First-principles data

RuRhAl2 [P2/m], P2/m order | DFT-PBEsol | density of states within about 0.4 eV of the Fermi energy: 0.368 states/eV per atom | relative energy E_rel (reference: Pm ordering): 3.637 meV atom⁻¹